DFT results

Within SevenNet-l3i5 (machine-learned potential), CsRbK₂OI₂ (I4mm) (remark: without LO-TO splitting) is found to have a highest-frequency Γ mode without LO–TO splitting of 241 cm-1.
Ga₅PAsSb₃ (R3m) was studied in SevenNet-0 (machine-learned potential), where its stiffness matrix element C44 equals 15.26 GPa, its Voigt-Reuss-Hill Poisson ratio ν_VRH equals 0.327, its hardness (Vickers, empirical estimate) equals 2.528 GPa, its longitudinal wave velocity of the polycrystalline aggregate equals 3.575 km s⁻¹, its vt (polycrystal) equals 1.813 km s⁻¹ and its Debye characteristic temperature from elastic data equals 202.3 K.